Computed values

r2SCAN run on EuCu3Mn4O12 [Im-3], Bi substituting for Mn, 1 in 8 (remark: not the ground state) finished: density of electronic states g(E) within roughly 0.4 eV on either side of the Fermi level = 0.279 states/eV per atom, near-E_F spin polarization = 46.39 %, total magnetic moment per cell = 40.17 Bohr magnetons, maximum atom-resolved spin moment = 6.299 Bohr magnetons
LDA run on monoclinic Cs2PbSn2Te4 [C2/m], neutral Sn-on-Te antisite (5-fold site), 27-atom cell, from the pure elements (remark: doubtful: it includes the strain energy of another functional's geometry) finished: formation energy E_f = 2.22 eV
PBEsol run on LaSc5Zn4 [P4/mmm], (110) surface, 9.4 Å film finished: γ_surf = 1.31 J/m2
r²SCAN+SOC run on monoclinic Pd8SbP2 [C2/m], (1 0 0) surface plane, 3.5 Å film finished: work function Φ = 4.61 eV